Task: estimate the r²SCAN+D3(BJ) result for In2AlAs3 (space group P1).
Answer: calculated width of the largest electronic gap close to EF 0.742 eV and calculated energy gap between occupied and unoccupied states 0.742 eV

Q: What does SevenNet-l3i5 (machine-learned potential) give for a (100)-oriented surface of TaMoSi (space group Pnma, orthorhombic) (10.2 Å film)?
A: The surface energy γ is 2.87 J/m².

Q: What does HLE17 give for MgGaAlSe2S2 (space group C2, monoclinic)?
A: The electron effective mass m* is 0.35 m_e.

Task: estimate the r2SCAN result for AgCu5 (space group Cmmm, orthorhombic).
Answer: unit cell dimension a 3.683 Å, b 10.98 Å, lattice parameter c 3.692 Å, volumetric mass density 9.466 g cm⁻³, mean nearest-neighbour (NN) spacing 2.541 Å and separation of the closest pair of atoms 2.507 Å

Task: estimate the r²SCAN+rVV10 result for a neutral missing scandium atom (site 1 of 2) in Sc6O5 (space group C2/m, monoclinic) (33-atom cell).
Answer: N(E) within ~0.4 eV of EF 0.446 states/eV per atom

Task: estimate the PBEsol result for a neutral Sc-on-In antisite (site 2 of 2) in RbScIn2Cl6 (space group R3) (40-atom cell).
Answer: net spin magnetisation per cell 2 μB and largest on-site spin moment 0.509 μB

Task: estimate the PBEsol result for a thin (100)-oriented layer of V2Al3 (about 9 Å thick ({310} on the underlying cubic axes), with In for the outermost Al).
Answer: N(E) within ~0.2 eV of EF 0.859 states/eV per atom

Task: estimate the LDA result for Ta2Si (space group Pnma).
Answer: N(E) within ~0.4 eV of EF 0.372 states/eV per atom